Q: What does HSE06 on r2SCAN geometries give for a Zn atom (bonded to 5 O; 3.64 Å from the defect) at an O vacancy (charge 0; the missing O was bonded to 3 In; nearest metals In at 1.8 Å, In at 2.0 Å, In at 2.5 Å, Zn at 3.4 Å and Ga at 3.5 Å) in amorphous 2:3:1 indium-gallium-zinc oxide (remark: such values missed their lab check; a learned potential made the glass)?
A: The C_Q(⁶⁷Zn) is 9.1 MHz.

Q: What does r2SCAN on r2SCAN+rVV10 geometries give for the reaction Si-O + HCl → Si-Cl + H-O of one molecule with one Si-O bond in amorphous phase of Hf₂Si₂O₅N₂ (at one 1.6 Å bond picked for a low transition state and for a low product, with the attacked Si bonded to 3 O and 1 N, and the leaving O to 1 Si and 1 Hf at an angle of 137° to the bond) (remark: barely checked against measurements; a learned potential made the glass; probably about 0.2 eV too low, to judge by coupled cluster on molecules; the search is unsure in glasses with a metal; includes the molecule's move from another atom, where it may react more easily; the attacked bond doesn't fully break; a higher saddle may lie on the way)?
A: The activation energy relative to the molecule's lowest-energy state next to the bond is 0.39 eV.

Q: What does r2SCAN+rVV10 give for an isolated HfO₂(010) slab of 6 cation layers cleaved from the bulk polar orthorhombic Pmn21 phase (indexed in a 3.4 × 5.1 × 3.8 Å basis, double-sided H₂O adsorption, 2 per side per 26 Å² cell) (remark: not checked against measurements)?
A: The ⟨d_bond⟩ in cation layer 1 from the surface (both faces averaged) is 2.145 Å, the ⟨d_bond⟩ in cation layer 2 from the surface (both faces averaged) is 2.123 Å and the ⟨d_bond⟩ in cation layer 3 from the surface (both faces averaged) is 2.127 Å.

Q: What does rev-vdW-DF2 give for the elementary step TiCl₄(ads) + SiCl₃(ads) → TiCl₃(ads) + SiCl₄(ads) on Si/Ti-terminated C54 TiSi₂(131) (a < b < c axis setting) (remark: this method missed its lab check; further bonds break past the saddle; the top lies below the separated reactants or products)?
A: The E_act vs. separately adsorbed reactants is 1.51 eV.